Computed values

1. Hf2TeS6 in C2/m, point defect Ni_Hf: r2SCAN+rVV10 with HSE06 band edges ZPL energy for electron capture by the -1 charge state 0.98 eV, E_rel (e⁻ capture at q = -1) 0.59 eV, average phonon energy ⟨ħω⟩ for electron trapping at a defect of charge -1 29 meV, lower-bound Huang-Rhys factor for capture of an electron by the defect with charge -1 19.9, classical barrier height Eb for radiationless electron capture at defect charge -1 0.07 eV
2. GaN, V_Ga migration, -3 charge state: HSE06 (remark: not checked against measurements) Em (second-shortest jump, 3.18 Å) 2.12 eV